CsCl-type CaPd, (110) surface plane, film thickness 7.4 Å by r2SCAN-L (remark: doubtful) -> electronic density of states near the Fermi level (within about 0.2 eV) 0.369 states/eV per atom
NaCaVO4 (Cmcm, No. 63), point defect Nb_V, 1 out of 4 by vdW-DF3-opt1 -> calculated maximum bandgap in the neighbourhood of the Fermi energy 3.649 eV, calculated gap between the highest occupied and lowest unoccupied levels 3.649 eV
CuFeSb (R3m), (11-20) surface, 4.1 Å film by r²SCAN -> electronic density of states near the Fermi level (within about 0.2 eV) 0.375 states/eV per atom, spin polarization ratio near the Fermi energy -7.25 %, largest local spin magnetic moment μ_spin 3.250 Bohr magnetons
Yb2MnS4 (Fd-3m, No. 227) by PBEsol+SOC (remark: doubtful; 4f moments left out) -> electronic density of states near the Fermi level (within about 0.4 eV) 0.025 states/eV per atom, largest local spin magnetic moment μ_spin 4.096 Bohr magnetons, largest absolute orbital contribution to an atom's magnetic moment 0.008 Bohr magnetons
langasite-type La3Ga5SnO14 by SCAN (remark: doubtful: it includes the strain energy of another functional's geometry) -> ΔHf -2.70 eV/atom
BaCaAu2 (Fm-3m), (110) surface, 5.3 Å film by LDA (remark: doubtful) -> work function Φ 1.74 eV
MnOF2 (P21/c, No. 14), (010) surface plane, film thickness 7.4 Å by r²SCAN -> net magnetization 1.00 μ_B/atom
Zr10MnSb5 (C2, No. 5), point defect V_Sb⁰ (next to 10 Zr), 32-atom cell, chemical potentials of the pure elements by r2SCAN+rVV10 (remark: doubtful: it includes the strain energy of another functional's geometry) -> E_form 4.61 eV
Cu2MnSiS4 (Pmn21), neutral Mn vacancy, 32-atom cell by r²SCAN -> average outward movement of the atoms coordinating the defect site -0.072 Å, greatest distance moved by any host atom 0.130 Å
Ni2Pd4Ge3 (Amm2, No. 38) by optB86b-vdW -> electronic density of states near the Fermi level (within about 0.4 eV) 0.365 states/eV per atom
ordered Cd0.75Zn0.25S (Pm, No. 6) by HSE06 -> calculated maximum bandgap in the neighbourhood of the Fermi energy 2.240 eV, calculated gap between the highest occupied and lowest unoccupied levels 2.240 eV
Sc5GeTe4 (I4/m, No. 87) by HSE12s+SOC -> calculated band gap 0.00 eV
KGaH2 (Cmcm), (001) surface, 18.0 Å film by r2SCAN+D3(BJ)-ATM+SOC (remark: doubtful: the gap is so narrow that the bands may be crossed or inverted) -> calculated Eg (direct) 0.267 eV
Ba2Sr2Pd2Au (R3m) by PET-OMAD-S (machine-learned potential) -> GH 13.45 GPa, Hill-averaged Young's modulus 35.34 GPa, maximum zone-centre vibrational frequency of the computational cell 109.8 1/cm, excess enthalpy over a mechanical mixture of R-3m Sr4Pd2Au and R-3m Ba4Pd2Au 13.70 meV atom⁻¹, Poisson's ratio νH in the Hill approximation 0.314, polycrystalline longitudinal sound velocity 2.743 km s⁻¹
K3NaOBr2 (I4mm, No. 107) by MACE-MPA-0 (machine-learned potential) (remark: doubtful: the cell and its end members may not have kept one structure) -> excess enthalpy over a mechanical mixture of I4/mmm K4OBr2 and I4/mmm Na4OBr2 34.59 meV atom⁻¹
Ti2CoNiSi2 (Pmc21), neutral Co-on-Ni antisite, 24-atom cell by r2SCAN+rVV10 (remark: doubtful: the average over energy may be far from the value at the Fermi level itself, and can even change the other way) -> electronic density of states near the Fermi level (within about 0.4 eV) 0.690 states/eV per atom
Pb3Sn2Se5 (R-3m, No. 166), (11-20) surface plane, film thickness 6.4 Å by HSE12 -> E_vac − E_VBM 4.38 eV
SrCaTi2N4 (P4mm), neutral Ti vacancy (site 1 of 2), 32-atom cell by mBJ -> calculated maximum bandgap in the neighbourhood of the Fermi energy 0.758 eV, calculated gap between the highest occupied and lowest unoccupied levels 0.000 eV
CoPt2Al4 (R-3m), (0001) surface, 6.8 Å film by HSE06 (remark: doubtful) -> work function Φ 4.61 eV
In6PAs5 (Cm, No. 8) by GGA-PBEsol -> atomic volume 27.8 Å³ per atom
SnZrBr6 (R-3, No. 148), (11-20) surface plane, film thickness 17.1 Å by HSE06 -> E_vac − E_VBM 7.21 eV
Y4PtAl3 (Pmm2, No. 25), point defect Cu_Pt, 1 out of 4 by vdW-DF3-opt1 -> substitutional energy 2.13 eV
MgLa2Al7 (P-4m2, No. 115), point defect Si_Al (site 2 of 5), 1 out of 28 by GGA-PBEsol -> substitutional energy 0.33 eV
ZnAl (P4/mmm, No. 123), (110) surface plane, film thickness 9.9 Å by rev-vdW-DF2 -> work function Φ 4.48 eV
Ni4Si (I4/m, No. 87), (110) surface plane, film thickness 7.7 Å by HSE06 -> work function Φ 4.28 eV
LiInP2O7 (P21, No. 4), point defect Na_Li, 1 out of 6 by PBEsol+D3(BJ) -> calculated maximum bandgap in the neighbourhood of the Fermi energy 4.039 eV, calculated gap between the highest occupied and lowest unoccupied levels 4.039 eV
Cu5Ge (C2/m), (100) surface, 15.3 Å film by HSE06 (remark: doubtful: it includes the strain energy of another functional's geometry) -> γ_surf 1.31 J m-2
Mg2SeIBr (C2/m) by rVV10 (remark: doubtful) -> me* 0.40 m0
TiIrZnGa (F-43m), (110) surface, 12.9 Å film by HISS+SOC -> calculated band gap 0.00 eV
NbGeTe4, point defect V_Ge⁰ in a sheet, 36-atom simulation cell by HSE06 -> electronic density of states near the Fermi level (within about 0.4 eV) 0.272 states/eV per atom
Zr2V3Ir (P63/mmc, No. 194) by PET-OMAD-S (machine-learned potential) -> bulk modulus K 157 GPa
K2PdF4 (P4/mmm, No. 123), point defect V_Pd⁰, 28-atom cell, chemical potentials of the pure elements by optPBE-vdW (remark: doubtful: it includes the strain energy of another functional's geometry) -> E_form 3.55 eV